Q: What does r2SCAN give for Mo substituting for Al at the Σ3 (111)[11̄0] symmetric tilt grain boundary in CsCl-type RuAl (1.62 solute atoms/nm²) (remark: not checked against measurements; the solute's site lies off the boundary plane)?
A: The segregation energy from the same sort of site in bulk RuAl (negative if bound) (most stable site) is 0.51 eV.